DFT results

Ga3S6Sc (P-31c) was studied in r2SCAN, where its net moment equals 0.00 μB/atom.
Ga4HfSn2GeO14 (P1) was studied in HSE06, where its theoretical least direct gap equals 4.15 eV, its density equals 6.94 g/cm³ and its energy above competing phases equals 81 meV/atom.
Within r2SCAN, AsCeHfO6 (P312) is found to have an energy of formation of -2.82 eV/atom.
Within r²SCAN+rVV10, CdI6Sn (R3) is found to have an energy of formation of -0.49 eV/atom.
The (112) surface plane of Cu2GdMnNi2 (Imm2) was studied in r2SCAN, where its surface energy equals 1.69 J/m2.
Within r2SCAN, H4Pd (I4/mmm) is found to have an energy of formation of 0.43 eV/atom.
Within phonons alone in r²SCAN, at 300 K, Br2CZr2 (P-3m1) (spin-orbit: if heavy) is found to have a phonon-limited resistivity at 300 K in r2SCAN, with any correction for spin-orbit coupling of 52.44 μΩ cm and a mean free path of electrons at 300 K of 16.6 nm.
Within HSE06, Rh6VO4(PO4)5 (Imm2) is found to have a theoretical band gap of 2.83 eV.
Within HSE06, CuP3Si2 (P31) (carriers: electrons) is found to have an electron mass in HSE06, in the lightest direction of 0.25 mₑ, an electron mass in HSE06, in the heaviest direction of 0.49 mₑ, an assured density-of-states mass of the electrons in HSE06 of 1.56 mₑ, a complexity factor of the electrons in HSE06 of 8.6, an assured complexity factor of the electrons in HSE06 of 8.6 and a least vertical distance from the electrons' band to the next, near its edge, in HSE06 of 0.01 eV.
Within r2SCAN, Ba3Cu2KLi2Po2Te6 (Cmm2) is found to have a net moment of 0.00 μB/atom.
Within r²SCAN, at 300 K with vibrations, AlGa2Mn5 (I4/mmm) is found to have a volume at 300 K with vibrations by r2SCAN of 14.36 Å³ per atom.
Within r²SCAN with the gap of HSE06, with independent particles, Ba4CaNb2O12Ti (Fd-3m) is found to have a film's extinction coefficient k at 193 nm of 1.21 and a film's refractive index n at 193 nm of 2.18.
N2O5Zr4 (I4cm) was studied in r2SCAN, where its electronic permittivity by r2SCAN equals 5.98.
O5Sc2Ti (Cm) (temperature: 300) was studied in Boltzmann equation in r²SCAN, where its mean lattice thermal conductivity in r2SCAN at 300 K equals 8.1 W/(m K), its lattice thermal conductivity in its worst direction at 300 K by the Boltzmann equation in r2SCAN equals 5.86 W/(m K), its ratio of the best direction's lattice thermal conductivity to the worst's at 300 K by the Boltzmann equation in r2SCAN equals 1.71, its mean width of the phonons, as a share of their frequency, at 300 K by the Boltzmann equation in r2SCAN equals 2.36 % and its share of the lattice thermal conductivity that is tunnelling between modes at 300 K by the Boltzmann equation in r2SCAN equals 5.18 %.
Y3InO (Pm-3m) (spin-orbit: if heavy) was studied in r2SCAN, where its logarithmic mean energy of the phonons that couple equals 18.6 meV, its London penetration depth without defects in r2SCAN, with any correction for spin-orbit coupling equals 61 nm, its coherence length without defects in r2SCAN, with any correction for spin-orbit coupling equals 1093 nm and its product of λ and the phonons' mean square energy in r2SCAN, with any correction for spin-orbit coupling equals 239 meV².
MgPdF6 (Pn-3) (gap: HSE06, wavelength: 193, period: 100, width: 30, height: 150) was studied in Meep, on r²SCAN with the gap of HSE06, where its wire-grid extinction ratio at 193 nm equals 26.3 dB and its wire-grid transmittance at 193 nm equals 32 %.
In experiments on Ti3O5 (C2/m), the density is 4.24 g/cm³ (298 K). In experiments on Ti3O5 (monoclinic, C2/m), the cohesive energy is 6.5978 eV per atom (0 K). Ti3O5 (C2/m) (no spin) was studied in r2SCAN, where its density equals 4.36 g/cm³, its cohesive energy equals 6.74 eV/atom and its states at Fermi level equals 0.358 per eV per atom.
Within r²SCAN+rVV10, AgAt (F-43m) is found to have a density of 7.03 g/cm³ and an energy above competing phases of 60 meV/atom.
The (110) surface plane of LaO4Sr3 (Pm-3m) was studied in PBEsol, where its surface energy equals 0.84 J/m2.
Experimentally, LiYF4 (I41/a) has a band gap of 10.3 eV (scheelite, single crystal). Within evGW0, LiYF4 (I41/a) is found to have a theoretical band gap of 13.05 eV.
Within r2SCAN, Cd4LiLuMg2Te8 (P3m1) is found to have a density of 5.19 g/cm³, an energy above competing phases of 37 meV/atom and a cohesive energy of 2.86 eV/atom.
Within r2SCAN, O3RaZr (Pm-3m) (remark: without LO-TO splitting) is found to have a top optical phonon of 452 cm-1.
Experiment gives GeSe (orthorhombic, Pnma) a band gap of 1.16 eV. GeSe (R-3m) was studied in HSE06, where its theoretical band gap equals 0.18 eV.
Within Boltzmann equation in r²SCAN, with Nb's mass set to 180.9, Ca2TaNbO4F2 (Pma2) (temperature: 300, mass of: Nb, mass: 180.9) is found to have a share of the lattice thermal conductivity that is tunnelling between modes at 300 K by the Boltzmann equation in r2SCAN, with one element's mass changed of 3.13 %, a share of the heat-carrying phonons' scattering that is by four-phonon collisions at 300 K by the Boltzmann equation in r2SCAN, with one element's mass changed of 7.0 %, a free path beyond which half of the heat is carried at 300 K by the Boltzmann equation in r2SCAN, with one element's mass changed of 58.7 nm, a lattice thermal conductivity along a at 300 K by the Boltzmann equation in r2SCAN, with one element's mass changed of 20.38 W/(m K), a lattice thermal conductivity along b at 300 K by the Boltzmann equation in r2SCAN, with one element's mass changed of 3.83 W/(m K) and a lattice thermal conductivity along c at 300 K by the Boltzmann equation in r2SCAN, with one element's mass changed of 19.71 W/(m K).